Calculated properties

Within r2SCAN+SOC, a neutral Au-on-Y antisite in LaYAuZn (P4mm) (32-atom cell, from the pure elements) (remark: doubtful: it includes the strain energy of another functional's geometry) is found to have a ΔEf of 0.74 eV.

As substituting for Fe in FeSn2 (Fmmm) (1 in 12) was studied in r2SCAN, where its lattice parameter a equals 5.331 angstrom, its b lattice parameter equals 9.420 angstrom, its lattice constant c equals 9.496 angstrom, its average bond length at the dopant site (10 nearest neighbors) equals 2.914 angstrom and its change in average atomic volume equals 3.321 %.

Within HSE06, RhPt(10-11) (R-3m, #166) (4.7 Å film) is found to have a calculated band gap Eg of 0.00 eV.

Si3GeS4 (C2) was studied in r2SCAN+D3(BJ), where its mean atomic volume equals 24.2 Å3/atom.

WCo2Al(110) (P4/mmm, #123) (3.8 Å film) was studied in PBEsol, where its DOS near EF (about ±0.2 eV) equals 0.978 states/eV per atom.

Within TM, Pt3TeS5 (Cm) (remark: doubtful: it includes the strain energy of another functional's geometry) is found to have a heat of formation of -0.37 eV/atom.

Within SevenNet-0 (machine-learned potential), the neutral point defect Vac_Ag in Sc5Co2Ag (Fmmm, #69) (32-atom cell, from the pure elements) is found to have a ΔEf of 1.16 eV.

Within PBEsol, NbCr(110) (Pm-3m, #221) (8.7 Å film) is found to have a specific surface energy of 2.80 J m-2.